Computed values

| Formula | Symmetry | Case | Functional | Remark | Result |
|---|---|---|---|---|---|
| HgPb3Se2Te2 | Cmmm | -1.2% biaxial strain in the (010) plane | vdW-DF2 | doubtful | energy relative to the unstrained cell 3.180 meV/atom |
| AlInTe2 | Cm, no. 8 | under uniaxial strain of +3% in the [100] direction | DFT (PBEsol) | - | energy relative to the unstrained cell 3.647 meV/atom; uniaxial stress, positive in tension 1.368 GPa |
| SSeSi | P21/c, no. 14 | under uniaxial strain of -2% in the [001] direction | PET-OMAD-S+D3(BJ) (machine-learned potential) | - | energy relative to the unstrained cell 1.892 meV/atom; uniaxial stress, positive in tension -1.287 GPa |
| Ag3P11 | Cm, no. 8 | biaxially strained by -3% in the (001) plane | PET-OMat-S (machine-learned potential) | - | energy relative to the unstrained cell 11.52 meV/atom; mean in-plane stress, positive in tension -3.034 GPa |
| AlCuTi4 | P4/mmm, no. 123 | biaxially strained by +0.75% in the (110) plane | MACE-MPA-0 (machine-learned potential) | - | energy relative to the unstrained cell 0.636 meV/atom; mean in-plane stress, positive in tension 0.826 GPa |
| Mn3Ni5 | Cmmm, no. 65 | under uniaxial strain of +2% in the [010] direction | MEAM (force field) | doubtful: it relaxed to a cell whose proportions differ from the given one's by over 8% | energy relative to the unstrained cell 1.717 meV/atom; uniaxial stress, positive in tension 2.457 GPa |
| Ca2KPb2Rb3 | Pm, no. 6 | biaxially strained by +1.5% in the (100) plane | DFT (PBEsol) | - | energy relative to the unstrained cell 0.928 meV/atom; mean in-plane stress, positive in tension 0.226 GPa |
| CuO2Tl | P63/mmc, no. 194 | +3% (0001) biaxial strain, out-of-plane dimension fixed | r2SCAN meta-GGA | - | energy relative to the unstrained cell 14.82 meV/atom; mean in-plane stress, positive in tension 5.178 GPa |